VSb3P4O16 (Pm, no. 6); r2SCAN+U; valence band edge splitting ΔEv between spin channels: 0.01 eV; opposite-spin conduction band edge above the CBM: 1.23 eV
Cu3KP3O8F6 (C2/c, no. 15); r2SCAN+U; valence band edge splitting ΔEv between spin channels: 0.09 eV; opposite-spin conduction band edge above the CBM: 2.67 eV
NpBrCl2 (Cc, no. 9); r2SCAN+U; valence band edge splitting ΔEv between spin channels: 1.95 eV; opposite-spin conduction band edge above the CBM: 0.77 eV
WRbF6 (P-1, no. 2); r2SCAN+U; valence band edge splitting ΔEv between spin channels: 3.78 eV; opposite-spin conduction band edge above the CBM: 0.48 eV
Cs2CeU2Se6 (C2/m); r2SCAN+rVV10; valence band edge splitting ΔEv between spin channels: 1.82 eV; opposite-spin conduction band edge above the CBM: 1.03 eV
NiCa2F6 (P42/mnm, no. 136); r2SCAN+U; valence band edge splitting ΔEv between spin channels: 0.25 eV; opposite-spin conduction band edge above the CBM: 0.63 eV
PuHCl5 (C2/c, no. 15); r2SCAN+rVV10; valence band edge splitting ΔEv between spin channels: 0.76 eV; opposite-spin conduction band edge above the CBM: 1.28 eV
SrCa7Mn6Cr2O23 (P1); r2SCAN+U; valence band edge splitting ΔEv between spin channels: 0.99 eV; opposite-spin conduction band edge above the CBM: 0.09 eV
C8H10FeN4O6S2 (P-1, no. 2); r2SCAN+rVV10; valence band edge splitting ΔEv between spin channels: 1.15 eV; opposite-spin conduction band edge above the CBM: 0.46 eV
LiCrP2Se6 (C2); r2SCAN+rVV10; valence band edge splitting ΔEv between spin channels: 0.34 eV; opposite-spin conduction band edge above the CBM: 0.27 eV
UNa3F8 (I4/mmm, no. 139); r2SCAN+U; valence band edge splitting ΔEv between spin channels: 1.99 eV; opposite-spin conduction band edge above the CBM: 0.72 eV
PtCeSb (F-43m, no. 216); r2SCAN+rVV10; valence band edge splitting ΔEv between spin channels: 0.38 eV; opposite-spin conduction band edge above the CBM: 0.12 eV
MnK3Cl6 (P21/c, no. 14); r2SCAN+U+rVV10; valence band edge splitting ΔEv between spin channels: 0.58 eV; opposite-spin conduction band edge above the CBM: 2.67 eV
Cs2Mn(SO4)2·6H2O (P21/c, no. 14); r2SCAN+U; valence band edge splitting ΔEv between spin channels: 1.28 eV; opposite-spin conduction band edge above the CBM: 0.14 eV
VSi2O6 (Pbca); r2SCAN+U; valence band edge splitting ΔEv between spin channels: 1.33 eV; opposite-spin conduction band edge above the CBM: 0.82 eV
MnCuCs2S4 (Fddd, no. 70); r2SCAN+rVV10; valence band edge splitting ΔEv between spin channels: 0.18 eV; opposite-spin conduction band edge above the CBM: 0.95 eV
C16H8Cl2N6NiO4 (P-1); r2SCAN+rVV10; valence band edge splitting ΔEv between spin channels: 0.08 eV; opposite-spin conduction band edge above the CBM: 0.00 eV
C22H18CuLu2N2O18 (P-1, no. 2); r2SCAN+rVV10; valence band edge splitting ΔEv between spin channels: 0.34 eV; opposite-spin conduction band edge above the CBM: 0.55 eV
CuFe3(PO4)4 (Pm); r2SCAN+U; valence band edge splitting ΔEv between spin channels: 0.03 eV; opposite-spin conduction band edge above the CBM: 2.28 eV
MnSr2AsO6 (I4/m, no. 87); r2SCAN+U; valence band edge splitting ΔEv between spin channels: 0.57 eV; opposite-spin conduction band edge above the CBM: 1.40 eV
C14H8CuN4S2 (C2/c, no. 15); r2SCAN+rVV10; valence band edge splitting ΔEv between spin channels: 0.20 eV; opposite-spin conduction band edge above the CBM: 0.70 eV
CrFeMnO4 (P4122, no. 91); r2SCAN+U; valence band edge splitting ΔEv between spin channels: 0.91 eV; opposite-spin conduction band edge above the CBM: 1.69 eV
AuAgRbBr6 (P1, no. 1); r2SCAN+rVV10; valence band edge splitting ΔEv between spin channels: 0.40 eV; opposite-spin conduction band edge above the CBM: 0.65 eV
FeMnMg30O32 (Pmmm, no. 47); r2SCAN+U; valence band edge splitting ΔEv between spin channels: 0.93 eV; opposite-spin conduction band edge above the CBM: 0.10 eV
Ge3VCl9 (Cc, no. 9); r2SCAN+U+rVV10; valence band edge splitting ΔEv between spin channels: 0.36 eV; opposite-spin conduction band edge above the CBM: 1.23 eV
Eu2CuS2O12H4 (P21/c, no. 14); r2SCAN+U; valence band edge splitting ΔEv between spin channels: 0.86 eV; opposite-spin conduction band edge above the CBM: 2.05 eV
URb2Br4Cl2 (C2/m, no. 12); r2SCAN+U; valence band edge splitting ΔEv between spin channels: 0.95 eV; opposite-spin conduction band edge above the CBM: 0.93 eV
C28H28CuN14 (P-1, no. 2); r2SCAN+rVV10; valence band edge splitting ΔEv between spin channels: 0.06 eV; opposite-spin conduction band edge above the CBM: 1.41 eV
GdBi3Cr4O12 (Pm); r2SCAN+U; valence band edge splitting ΔEv between spin channels: 0.01 eV; opposite-spin conduction band edge above the CBM: 0.02 eV
VMnLa2O6 (P21/c, no. 14); r2SCAN+U; valence band edge splitting ΔEv between spin channels: 2.11 eV; opposite-spin conduction band edge above the CBM: 0.81 eV
AgCr2O6 (P-1); r2SCAN+U; valence band edge splitting ΔEv between spin channels: 0.85 eV; opposite-spin conduction band edge above the CBM: 0.22 eV
C5H9EuN2O8 (C2221, no. 20); r2SCAN+rVV10; valence band edge splitting ΔEv between spin channels: 0.36 eV; opposite-spin conduction band edge above the CBM: 3.85 eV